Simulation summary

Crystal; Symmetry; Case; Functional; net unpaired spin inside the atomic Voronoi polyhedron [electrons]
rutile SnO2; P42/mnm; Nb on Sn's site next to Zn on Sn's site, charge +1, spin 1, about C1 symmetry, nucleus: Sn with 6 O at 2.03 to 2.08 Å, 4.7 Å from the atom with the most spin; DFT-HSE06; -0.001
monoclinic HfO2; P21/c, No. 14; Pd_Hf, charge -3, spin 1/2, about C1 symmetry, nucleus: Hf with 7 O at 2.05 to 2.32 Å, 2.91 Å from the atom with the most spin; r²SCAN on HSE06 geometries; -0.004